{"formula": "Mg₄SO₃", "sg": "#221", "xc": "PET-OMat-S (machine-learned potential)", "remark": "doubtful: the cell and its end members may not have kept one structure", "formation energy referenced to the Fm3̄m phases of MgO and MgS [meV per atom]": 313.8}